Calculated properties

We ran DFT (r2SCAN) on Ti6FePd (space group C2/m) and found that its absorption cross section per particle volume (C_abs/V) for a small sphere immersed in water, 400 to 700 nm is 11 μm²/μm³ and its absorption cross section per particle volume (C_abs/V) for a small sphere immersed in water, 700 to 1350 nm is 3.6 μm²/μm³.